1. AlN (space group P63mc) doped with 3.0×10²¹ cm⁻³ C (6.25% of the Al sublattice), q = 0 dopants in a periodic supercell, undoped-host r2SCAN lattice parameters, site symmetry Cs, scalar-relativistic: r²SCAN (remark: not checked against measurements; other states lie between the host-like edges) computed doping-induced change in the separation of the host-like conduction and valence band edges -0.218 eV
2. P6_3mc ZnO with a substitutional Mn_Zn concentration of 5.9×10²⁰ cm⁻³ (1.39% of Zn sites), periodic neutral impurities, r2SCAN lattice of the undoped host, spin-orbit coupling neglected: LAK on r²SCAN geometries (remark: not checked against measurements; other states lie between the host-like edges) computed doping-induced change in the separation of the host-like conduction and valence band edges 0.048 eV
3. F-43m AlAs containing 6.8×10²⁰ cm⁻³ of Mg_Al defects (3.12% of Al sites), periodic neutral impurities, r2SCAN lattice of the undoped host, spin-orbit coupling neglected: HSE06 on r²SCAN geometries (remark: this method missed its lab check) computed doping-induced change in the separation of the host-like conduction and valence band edges -0.046 eV
4. crystalline GaAlAs₂ (P-4m2) with 6.8×10²⁰ cm⁻³ of O impurities at 3.12% As-site occupancy, long-range-ordered alloy, q = 0 dopant with periodic images, r2SCAN lattice of the undoped host, site point group m, no SOC: LAK on r²SCAN geometries (remark: not checked against measurements; another form is close in energy, and other methods may prefer it; other states lie between the host-like edges) computed doping-induced change in the separation of the host-like conduction and valence band edges 0.055 eV
5. crystalline Si₃Ge (P-4m2) with 7.5×10²⁰ cm⁻³ of Tl impurities at 2.08% Si-site occupancy, ordered alloy, periodic neutral dopants, 2Si+2Ge neighbor site, undoped r2SCAN lattice parameters, site sym. mm2, w/o SOC: HSE06 on r²SCAN geometries (remark: this method missed its lab check; another form is close in energy, and other methods may prefer it) computed doping-induced change in the separation of the host-like conduction and valence band edges -0.190 eV
6. Se-substituted 2H-WS₂ (P63/mmc, 6.25% of the S sublattice, 2.3×10²¹ dopants/cm³), bulk layered compound, periodic impurities in the neutral charge state, lattice vectors from r2SCAN+rVV10 before doping, SOC off: r²SCAN on r²SCAN+rVV10 geometries (remark: the same calculation in HSE06 missed its lab check) computed doping-induced change in the separation of the host-like conduction and valence band edges -0.026 eV
7. H_O-doped Zn₂SnO₄ (P₄₁₂₂) at 3.12% site fraction, 1.5×10²¹ H/cm³, neutral charge state, periodic dopant images, 3 Zn and 1 Sn nearest neighbours, cell held at the pristine r2SCAN lattice, site symmetry 1, SOC neglected: r²SCAN (remark: the same calculation in HSE06 missed its lab check) computed doping-induced change in the separation of the host-like conduction and valence band edges 0.284 eV
8. Ti_Zn-doped Zn₂SnO₄ (P₄₁₂₂) at 6.25% site fraction, 1.5×10²¹ Ti/cm³, periodically repeated neutral dopants, site with 6 O neighbors and point symmetry 2, r2SCAN lattice constants of the pristine host, no SOC: LAK on r²SCAN geometries (remark: the same calculation in HSE06 missed its lab check) computed doping-induced change in the separation of the host-like conduction and valence band edges 0.092 eV
9. Te-site-doped 2H-MoTe₂ (P63/mmc) with an atomic ratio Br/(Te + Br) of 1.56% (4.1×10²⁰ cm⁻³), layered bulk, q = 0 dopants in a periodic supercell, cell fixed at the host r2SCAN+rVV10 lattice, dopant site 3m, spin-orbit coupling not included: r²SCAN on r²SCAN+rVV10 geometries (remark: the same calculation in HSE06 missed its lab check; another form is close in energy, and other methods may prefer it) computed doping-induced change in the separation of the host-like conduction and valence band edges -0.019 eV
10. bulk GaP (F-43m) in which Be substitutes for 6.25% of the Ga (N_Be = 1.5×10²¹ cm⁻³), periodic neutral impurities, r2SCAN lattice of the undoped host, spin-orbit coupling neglected: LAK on r²SCAN geometries (remark: the same calculation in HSE06 missed its lab check) computed doping-induced change in the separation of the host-like conduction and valence band edges 0.005 eV
11. InSb (F-43m) with Ca on 3.12% of the In sites (4.5×10²⁰ cm⁻³), periodic array of neutral dopants, at the undoped r2SCAN+rVV10 lattice, no spin-orbit coupling: TASK on r²SCAN geometries (remark: the same calculation in HSE06 missed its lab check) computed doping-induced change in the separation of the host-like conduction and valence band edges 0.095 eV
12. MgZnO₂:Ta (space group Pmc2₁) with Ta substituting 6.25% of Zn, [Ta_Zn] = 1.3×10²¹ cm⁻³, long-range-ordered alloy, q = 0 dopant with periodic images, r2SCAN lattice of the undoped host, site point group m, no SOC: TASK on r²SCAN geometries (remark: the same calculation in HSE06 missed its lab check; another form is close in energy, and other methods may prefer it; dopant states pin the Fermi level, so the carrier count is an estimate) computed doping-induced change in the separation of the host-like conduction and valence band edges 0.519 eV